Within DFT-PBEsol, CuAu-type LiBi is found to have an elastic modulus C13 of 23.92 GPa, an elastic modulus C33 of 45.41 GPa, an elastic modulus C44 of 9.52 GPa, an isotropic Poisson ratio (VRH) of 0.334, a longitudinal sound velocity vl (polycrystalline) of 2.763 km s⁻¹ and a S-wave velocity of the polycrystalline material of 1.381 km s⁻¹.
Within rev-vdW-DF2, aluminium nitride (P-6m2, hexagonal) is found to have a minimum optical phonon frequency ω_min at the Γ point (imaginary modes negative) of -257.0 cm⁻¹.